DFT results

Ni3In2Bi5 (space group P-3m1, No. 164)
functional: r2SCAN+rVV10
ρ: 10.02 g/cm³
decomposition energy (negative if stable): 50 meV atom⁻¹
cohesion energy: 3.31 eV/atom
density of states at the Fermi energy: 0.36 per eV per atom